| Formula | Symmetry | System | Theory | Remark | Result |
|---|---|---|---|---|---|
| Si$_{3}$Se$_{4}$ | C2/m, monoclinic | - | HSE06 | - | near-Fermi-level density of states (DOS, window half-width ≈ 0.2 eV) 0.255 states/eV per atom |
| alpha-Ta$_{2}$C | - | - | r²SCAN | - | near-Fermi-level density of states (DOS, window half-width ≈ 0.2 eV) 0.233 states/eV per atom |
| Sc$_{2}$IrCoGa$_{4}$ | Amm2, orthorhombic | (001)-plane biaxial strain: +2% | SCAN+rVV10 | doubtful: the average over energy may be far from the value at the Fermi level itself, and can even change the other way | near-Fermi-level density of states (DOS, window half-width ≈ 0.2 eV) 0.601 states/eV per atom |
| Ti4TaCrGe4 | P3m1 | - | PBEsol | - | near-Fermi-level density of states (DOS, window half-width ≈ 0.2 eV) 0.731 states/eV per atom; spin polarisation in the vicinity of the Fermi level -4.67 %; largest local spin magnetic moment μ$_{spin}$ 1.817 μ_B |
| Ni$_{6}$AlSe$_{2}$ | I4mm, tetragonal | - | r²SCAN | doubtful: the average over energy may be far from the value at the Fermi level itself, and can even change the other way | near-Fermi-level density of states (DOS, window half-width ≈ 0.2 eV) 0.606 states/eV per atom |
| Ti$_{4}$NbCo$_{5}$ | P4/mmm, tetragonal | external pressure of 8 GPa | rMS-RPBEl | doubtful | near-Fermi-level density of states (DOS, window half-width ≈ 0.2 eV) 0.719 states/eV per atom; largest local spin magnetic moment μ$_{spin}$ 1.088 μ_B |
| CrCoCuSn | P4/nmm, tetragonal | - | r²SCAN | - | near-Fermi-level density of states (DOS, window half-width ≈ 0.2 eV) 0.516 states/eV per atom; spin polarisation in the vicinity of the Fermi level 39.57 %; largest local spin magnetic moment μ$_{spin}$ 3.207 μ_B |
| Nb$_{4}$SiC$_{2}$P | P-6m2, hexagonal | - | LDA | - | near-Fermi-level density of states (DOS, window half-width ≈ 0.2 eV) 0.342 states/eV per atom |
| SnPt$_{2}$SSe$_{5}$ | Cm, monoclinic | - | rev-vdW-DF2 | - | near-Fermi-level density of states (DOS, window half-width ≈ 0.2 eV) 0.084 states/eV per atom |
| NbO | Pm-3m, cubic | - | HSE06 | - | near-Fermi-level density of states (DOS, window half-width ≈ 0.2 eV) 0.235 states/eV per atom |
| YRu$_{2}$Cd$_{3}$ | P6/mmm, hexagonal | external pressure of 10 GPa | LDA | - | near-Fermi-level density of states (DOS, window half-width ≈ 0.2 eV) 0.930 states/eV per atom |
| TiNi$_{6}$As | P4/mmm, tetragonal | with the lattice vectors of TiNi$_{6}$Sb | PBEsol | - | near-Fermi-level density of states (DOS, window half-width ≈ 0.2 eV) 0.595 states/eV per atom |
| In$_{2}$SnC | P6$_{3}$/mmc, hexagonal | - | HSE06 | - | near-Fermi-level density of states (DOS, window half-width ≈ 0.2 eV) 0.180 states/eV per atom |
| LaO$_{2}$ | P4$_{2}$/mnm, tetragonal | - | r²SCAN | doubtful: a missing or small moment may come from starting with too little spin, or none | near-Fermi-level density of states (DOS, window half-width ≈ 0.2 eV) 0.296 states/eV per atom; total-energy difference E − E_C2/m 475.5 meV/atom |
| Y$_{2}$Sc$_{2}$BiS$_{3}$ | Cmmm, orthorhombic | - | BEEF-vdW | - | near-Fermi-level density of states (DOS, window half-width ≈ 0.2 eV) 0.461 states/eV per atom |
| Mo$_{2}$W$_{7}$ | P-3m1, trigonal | - | BEEF-vdW | - | near-Fermi-level density of states (DOS, window half-width ≈ 0.2 eV) 0.496 states/eV per atom |
| FeB-type ZrGe | - | (001)-plane biaxial strain: -2.25% | rMS-RPBEl | - | near-Fermi-level density of states (DOS, window half-width ≈ 0.2 eV) 0.219 states/eV per atom |
| BaNiGa$_{2}$ | Cmcm, orthorhombic | [001]–[010] shear strain: +2.25% | r2SCAN+SOC | - | near-Fermi-level density of states (DOS, window half-width ≈ 0.2 eV) 0.564 states/eV per atom |
| TaCoCu$_{4}$ | F-43m, cubic | - | HSE06 | - | near-Fermi-level density of states (DOS, window half-width ≈ 0.2 eV) 0.130 states/eV per atom |
| V$_{4}$WC$_{4}$P | R-3m, rhombohedral | - | LDA | - | near-Fermi-level density of states (DOS, window half-width ≈ 0.2 eV) 0.695 states/eV per atom |
| In$_{4}$GaN$_{4}$Bi | R3m, rhombohedral | - | PBEsol | - | near-Fermi-level density of states (DOS, window half-width ≈ 0.2 eV) 0.129 states/eV per atom |
| YPb$_{2}$ | I4$_{1}$/amd, tetragonal | - | PBEsol | - | near-Fermi-level density of states (DOS, window half-width ≈ 0.2 eV) 0.714 states/eV per atom |
| Cd3Hg2S4Se | Imm2 | - | r²SCAN | - | near-Fermi-level density of states (DOS, window half-width ≈ 0.2 eV) 0.284 states/eV per atom |
| Ta2Se3 | P21/m | +3% biaxial strain in the (001) plane | LAK | - | near-Fermi-level density of states (DOS, window half-width ≈ 0.2 eV) 0.368 states/eV per atom |
| Sc3Sn | Pm-3m | - | GW (G₀W₀@PBEsol) | - | near-Fermi-level density of states (DOS, window half-width ≈ 0.2 eV) 1.954 states/eV per atom; Fermi velocity averaged over the Fermi surface 2.229 10⁵ m/s |
| Zr2PdCu | P4/mmm | -1% uniaxial strain along [110] | LDA | - | near-Fermi-level density of states (DOS, window half-width ≈ 0.2 eV) 1.124 states/eV per atom; Fermi velocity averaged over the Fermi surface 3.099 10⁵ m/s |
| Ba$_{2}$Au$_{3}$ | R-3m, rhombohedral | - | LAK | - | near-Fermi-level density of states (DOS, window half-width ≈ 0.2 eV) 0.536 states/eV per atom |
| Ta2AuAg | Pmma | - | MS-PBEl | - | near-Fermi-level density of states (DOS, window half-width ≈ 0.2 eV) 0.844 states/eV per atom |
| Cd$_{8}$Ge | I4/mmm, tetragonal | - | HSE06 | - | near-Fermi-level density of states (DOS, window half-width ≈ 0.2 eV) 0.254 states/eV per atom |
| Si$_{3}$C$_{2}$ | I-4m2, tetragonal | - | LDA | - | near-Fermi-level density of states (DOS, window half-width ≈ 0.2 eV) 0.410 states/eV per atom |
| MgRuAl | Amm2, orthorhombic | with the lattice vectors of MgRuGa | r2SCAN+D3(BJ)-ATM | - | near-Fermi-level density of states (DOS, window half-width ≈ 0.2 eV) 0.332 states/eV per atom |
| VRh | Cmmm | -1% biaxial strain in the (001) plane | MGGAC | - | near-Fermi-level density of states (DOS, window half-width ≈ 0.2 eV) 0.523 states/eV per atom; Fermi velocity averaged over the Fermi surface 3.394 10⁵ m/s |